## Pb2HfNbO6 (I4mm), neutral O vacancy (site 2 of 3), 30-atom cell, from the pure elements
DFT-PBEsol results
formation energy E_f: 4.83 eV